DFT results

LaLu₅Ru₄Ni₂ (I4/mmm, No. 139)
functional: HSE06
volume: 18.9 Å3/atom

Co2WGe3 (P-4m2)
functional: AM05
near-Fermi-level density of states (DOS, window half-width ≈ 0.2 eV): 0.213 states/eV per atom

alpha-PbO2-type SnO₂ (Pbcn, No. 60), uniaxial strain ε = -1.2% along [001]
functional: TASK
optical absorption threshold at 10 per micron: 5.095 eV
R(589 nm): 9.139 %
index of refraction at 589 nm: 1.867
Im(ñ) at 589 nm: 0.000
index of refraction at 193 nm: 2.081
Im(ñ) at 193 nm: 0.319
observed: unstrained SnO2 (tetragonal, P42/mnm): refractive index = 1.997 (293 K)

PdTe2 (P-3m1), +1.5% biaxial strain in the (10-10) plane
functional: HSE06
near-Fermi-level density of states (DOS, window half-width ≈ 0.2 eV): 0.368 states/eV per atom
Fermi-surface average of vF: 6.533 10⁵ m/s
strain-induced change in total energy: 3.385 meV/atom
average in-plane stress (σxx + σyy)/2 (tensile > 0): 1.439 GPa

Cd₄ZnSTeSe₃ (C2, No. 5), uniaxial strain ε = +0.8% along [010]
functional: r2SCAN
maximum first-shell Cd–neighbour separation r_max: 2.797 Å
mean transverse normal strain: -0.328 %

CS2 (P42/mnm)
functional: r2SCAN+D3(BJ)
G_VRH: 2.05 GPa
Young's modulus E in the Hill approximation: 5.46 GPa
elastic tensor component C11: 5.99 GPa
elastic tensor component C12: 4.85 GPa
elastic tensor component C13: 4.81 GPa

Fe₇Al₂ (P3̄m1, No. 164)
functional: PBEsol
magnetic moment: 1.55 μ_B/atom

HgClI (P2₁/m, No. 11)
functional: rev-vdW-DF2
remark: without LO-TO splitting
highest Γ-point phonon frequency: 267 1/cm

Ca2Pt2Zn (Immm)
functional: LDA
remark: doubtful: it includes the strain energy of another functional's geometry
heat of formation: -0.85 eV/atom

monoclinic Ga2S3 (Cc), +2.25% shear strain between [001] and [010]
functional: HSE06
mean nearest-neighbor separation: 2.245 Å
shortest center-to-vertex distance in the S coordination polyhedron: 2.198 Å
maximum first-shell S–neighbour separation r_max: 2.340 Å

CuHg₂GaSe₄ (Cm, No. 8)
functional: LDA
computed E_gap: 0.00 eV

Tl2SnF6 (Fm-3m)
functional: r2SCAN
volume: 18.0 Å3/atom